With RPBE, we obtain for Zr2Ni6Si (space group C2/m) (slab: large) a ΔE_H2O* (RPBE) of -0.68 eV, a ΔE_NH3* (RPBE) of -0.86 eV and an E_ads(H2O) − E_ads(NH3) (RPBE) of 0.18 eV.
Calculations on the (100) surface of MgAg4In (space group C2/m) (slab: large) with RPBE yield a ΔE_H2O* (RPBE) of -0.39 eV, a ΔE_NH3* (RPBE) of -0.56 eV and an E_ads(H2O) − E_ads(NH3) (RPBE) of 0.172 eV.